DFT results

Q: What does r2SCAN give for hexagonal intermetallic Cu6AuSn in P-6m2?
A: The a-axis length is 5.355 Å, the c-axis length is 4.342 Å, the crystal density is 10.73 g/cc, the mean nearest-neighbor separation is 2.589 Å and the average bond length from Cu to its 12 closest atoms is 2.665 Å.

Q: What does r2SCAN give for substitutional boron on the copper site in chalcopyrite copper indium sulfide in I-42d (1/8 substitution)?
A: The a-axis length is 5.588 Å, the c-axis length is 10.76 Å, the mean distance between the dopant and its 4 nearest neighbours is 1.946 Å and the relative change in mean atomic volume is -1.038 %.

Task: estimate the r2SCAN result for a substitutional Cd impurity at the Al site (Cd_{Al}) in cubic Laves phase LaAl2 (1 out of 32).
Answer: a-axis length 8.144 Å, mean distance between the dopant and its 6 nearest neighbours 2.907 Å and relative change in mean atomic volume 0.439 %

Q: What does r2SCAN give for MgCdZn3O5 in Cm?
A: The a-axis length is 10.93 Å, the unit cell dimension b is 3.287 Å and the c-axis length is 8.092 Å.

Task: estimate the r2SCAN result for Sn substituting for As in Ba2As in I4/mmm (1 in 10).
Answer: a-axis length 5.077 Å, c-axis length 18.08 Å, mean distance between the dopant and its 9 nearest neighbours 3.614 Å and relative change in mean atomic volume 2.229 %

Task: estimate the PBEsol result for a substitutional Al impurity at the Ge site (Al_{Ge}) (site 3 of 5) in triclinic SnGe5S3Te3 in P1 (1 out of 10).
Answer: a-axis length 4.098 Å, unit cell dimension b 6.942 Å, c-axis length 10.76 Å, mean separation between the doped site and its nearest neighbour (NN) 2.393 Å and relative change in mean atomic volume -0.989 %

Task: estimate the r2SCAN result for orthorhombic SnGe2Si5 in Pmm2.
Answer: a-axis length 3.977 Å, unit cell dimension b 3.984 Å and c-axis length 11.30 Å

Q: What does r2SCAN give for a substitutional Pt impurity at the Ge site (Pt_{Ge}) (site 2 of 2) in trigonal palladium germanide Pd2Ge in P31m (1 out of 9)?
A: The a-axis length is 6.704 Å, the c-axis length is 3.517 Å, the mean distance between the dopant and its 9 nearest neighbours is 2.732 Å and the relative change in mean atomic volume is 1.054 %.

Q: What does r2SCAN give for tetragonal copper mercury aluminum sulfide CuHg2AlS4 in I-4?
A: The a-axis length is 5.648 Å and the c-axis length is 10.94 Å.

Q: What does r2SCAN give for Zn substituting for Ag in Au3Ag2Bi3 in P63/mcm (1 in 8)?
A: The a-axis length is 8.544 Å, the c-axis length is 5.724 Å, the mean distance between the dopant and its 8 nearest neighbours is 2.827 Å and the relative change in mean atomic volume is -0.420 %.

Task: estimate the r2SCAN result for a substitutional La impurity at the Sr site (La_{Sr}) in monoclinic intermetallic SrPt2In2 in P21/m (25% La doping).
Answer: a-axis length 4.897 Å, unit cell dimension b 4.611 Å, c-axis length 10.37 Å, mean separation between the doped site and its nearest neighbour (NN) 2.951 Å and relative change in mean atomic volume -0.393 %

Q: What does r2SCAN give for tetragonal barium hafnium oxide Ba3Hf2O7 in I4/mmm?
A: The a-axis length is 4.160 Å, the c-axis length is 21.78 Å, the crystal density is 7.761 g/cc, the mean nearest-neighbor separation is 2.248 Å and the average bond length from Hf to its 6 closest atoms is 2.083 Å.

Q: What does r2SCAN give for La2Ni3PtSi3Ge in P-4m2?
A: The a-axis length is 4.130 Å, the c-axis length is 9.843 Å, the crystal density is 7.969 g/cc, the mean nearest-neighbor separation is 2.558 Å, the average bond length from Ge to its 4 closest atoms is 2.391 Å and the average bond length from Si to its 4 closest atoms is 2.421 Å.

Q: What does r2SCAN give for a substitutional F impurity at the O site (F_{O}) (4-fold site) in orthorhombic iron copper oxide FeCu3O6 in Cmmm (1 out of 18) (remark: not the ground state)?
A: The a-axis length is 7.184 Å, the unit cell dimension b is 9.606 Å, the c-axis length is 2.917 Å, the mean distance between the dopant and its 2 nearest neighbours is 1.994 Å and the relative change in mean atomic volume is 0.838 %.

Task: estimate the r2SCAN result for Pt substituting for Rh in Ti3IrRhIn3 in P3 (1 in 6).
Answer: a-axis length 7.324 Å, c-axis length 3.043 Å, mean distance between the dopant and its 11 nearest neighbours 2.818 Å and relative change in mean atomic volume 0.236 %

Task: estimate the PBEsol result for a substitutional Cd impurity at the Ag site (Cd_{Ag}) in tetragonal chromium silver selenide Cr2AgSe4 in I41/amd (1 out of 4).
Answer: a-axis length 7.466 Å, c-axis length 10.54 Å, mean distance between the dopant and its 4 nearest neighbours 2.576 Å and relative change in mean atomic volume 1.269 %